DFT results

| formula | space group | system | functional | VBM depth below vacuum [eV] |
|---|---|---|---|---|
| Pb$_{4}$Pt$_{3}$Sn$_{5}$O$_{24}$ | P2, monoclinic | (201) slab | r²SCAN | 6.92 |